Simulation summary

karelianite (O$_3$V$_2$), -1% equibiaxial strain in (11$\bar{2}$0)
functional: HSE06
total magnetic moment per atom: 0.80 μB/atom

Mn4CoNi15 (P4/mmm)
functional: PBEsol
total magnetic moment per atom: 1.15 μB/atom

Ta3Co7RuAl (P3m1)
functional: PBEsol
total magnetic moment per atom: 0.16 μB/atom

cubic double perovskite CrO$_6$Sr$_2$Ta, FM
functional: LDA+U
total magnetic moment per atom: 0.30 μB/atom